DFT results

gaseous Mo(MeCp)(CO), name: carbonyl(methylcyclopentadienyl)molybdenum / PBE0-D3(BJ)//ωB97X-D3(BJ) (remark: a ground state's spin is unsure) / electronic energy of the sextet relative to the doublet: 0.09 eV / quartet–doublet electronic energy gap (E_Q − E_D): 0.29 eV